DFT results

| compound | symmetry | case | theory | remark | result |
|---|---|---|---|---|---|
| cubic ScAl3N4 | Pm-3m, no. 221 | under 4 GPa pressure | DFT (PBE) | - | computed smallest valence-to-conduction band gap at the same k-point 2.080 eV |
| orthorhombic CsAsBr4 | Cmmm, no. 65 | - | DFT (PBEsol) | doubtful | reciprocal of the direction-averaged inverse hole effective mass 1.373 m₀ |